* amorphous phase of In-Ga-Zn-O with 2:1:3 cation stoichiometry, In atom (bonded to 6 O; 3.79 Å from the defect) at an O vacancy holding one H (charge -1; as H on metal; the missing O was bonded to 1 In, 1 Ga and 1 Zn; nearest metals Zn at 1.7 Å, Ga at 1.7 Å, In at 2.3 Å, In at 2.8 Å and Zn at 3.2 Å): r2SCAN meta-GGA (remark: not checked against measurements; a learned potential made the glass; it may ionize in a larger cell; metals trap two of the electrons, and in HSE06 such forms are almost never as stable as charge +1; without the cell's charged background, about 0.2 eV higher per unit of positive charge; with the core hole its sign may differ) In 1s BE shift (initial state only) vs. mean In BE of the defect-free film 0.02 eV, initial-state In 1s core-level binding energy shift relative to the same atom in the defect-free structure -0.06 eV
* amorphous In2O3 (a-In2O3), In atom (neighbours O at 2.11, 2.12, 2.12 and 2.13 Å; H at 2.05 Å; nearest metal In at 3.27 Å; 2.05 Å from the defect) at interstitial H (charge -1; as H on metal; nearest metals In at 2.0 Å, In at 2.1 Å, In at 2.4 Å, In at 2.8 Å and In at 3.3 Å): r2SCAN meta-GGA (remark: not checked against measurements; a learned potential made the glass; usually not the lowest form at this charge; without the cell's charged background, about 0.2 eV higher per unit of positive charge; with the core hole its sign may differ) In 1s BE shift (initial state only) vs. mean In BE of the defect-free film 0.43 eV, initial-state In 1s core-level binding energy shift relative to the same atom in the defect-free structure -0.17 eV
* amorphous phase of In-Ga-Zn-O with 4:1:1 cation stoichiometry, In atom (neighbours O at 2.12, 2.16, 2.19, 2.20 and 2.21 Å; H at 1.80 Å; nearest metal In at 2.96 Å; 1.8 Å from the defect) at an O vacancy holding two H (charge 0; as two H on metals; the missing O was bonded to 4 In; nearest metals In at 2.1 Å, In at 2.2 Å, In at 2.3 Å, In at 2.4 Å and Ga at 3.2 Å): r2SCAN meta-GGA (remark: not checked against measurements; a learned potential made the glass; with the core hole its sign may differ) In 1s BE shift (initial state only) vs. mean In BE of the defect-free film -0.02 eV, initial-state In 1s core-level binding energy shift relative to the same atom in the defect-free structure 0.12 eV
* non-crystalline In-Ga oxide of metal composition In:Ga = 1:1, In atom (bonded to 6 O; 3.84 Å from the defect) at an O vacancy holding one H (charge -1; as H on metal; the missing O was bonded to 2 In and 1 Ga; nearest metals Ga at 1.9 Å, In at 2.3 Å, In at 2.5 Å, In at 3.6 Å and Ga at 3.7 Å): r2SCAN meta-GGA (remark: not checked against measurements; a learned potential made the glass; it may ionize in a larger cell; metals trap two of the electrons, and in HSE06 such forms are almost never as stable as charge +1; without the cell's charged background, about 0.2 eV higher per unit of positive charge; with the core hole its sign may differ) In 1s BE shift (initial state only) vs. mean In BE of the defect-free film -0.03 eV, initial-state In 1s core-level binding energy shift relative to the same atom in the defect-free structure -0.16 eV
* non-crystalline In-Zn oxide of metal composition In:Zn = 2:1, In atom (bonded to 5 O; 3.68 Å from the defect) at interstitial H (charge +1; as a hydroxyl; nearest metals In at 2.6 Å, Zn at 2.6 Å, In at 2.7 Å, In at 2.7 Å and In at 3.0 Å): r2SCAN meta-GGA (remark: not checked against measurements; a learned potential made the glass; includes a lasting rearrangement of the glass; without the cell's charged background, about 0.2 eV higher per unit of positive charge; with the core hole its sign may differ) In 1s BE shift (initial state only) vs. mean In BE of the defect-free film -0.30 eV, initial-state In 1s core-level binding energy shift relative to the same atom in the defect-free structure -0.06 eV
* non-crystalline In-Zn oxide of metal composition In:Zn = 5:1, In atom (bonded to 5 O; 3.96 Å from the defect) at an O vacancy (charge 0; the missing O was bonded to 3 In; nearest metals In at 1.7 Å, In at 1.8 Å, In at 2.1 Å, In at 3.5 Å and In at 3.8 Å): r2SCAN meta-GGA (remark: not checked against measurements; a learned potential made the glass; it may ionize in a larger cell; with the core hole its sign may differ) In 1s BE shift (initial state only) vs. mean In BE of the defect-free film 0.07 eV, initial-state In 1s core-level binding energy shift relative to the same atom in the defect-free structure 0.00 eV
* non-crystalline In-Ga oxide of metal composition In:Ga = 3:1, In atom (bonded to 6 O; 3.91 Å from the defect) at interstitial H (charge -1; as H on metal; nearest metals In at 1.8 Å, In at 2.3 Å, Ga at 2.4 Å, Ga at 2.6 Å and Ga at 2.9 Å): r2SCAN meta-GGA (remark: not checked against measurements; a learned potential made the glass; it may ionize in a larger cell; usually not the lowest form at this charge; without the cell's charged background, about 0.2 eV higher per unit of positive charge; with the core hole its sign may differ) In 1s BE shift (initial state only) vs. mean In BE of the defect-free film -0.22 eV, initial-state In 1s core-level binding energy shift relative to the same atom in the defect-free structure -0.10 eV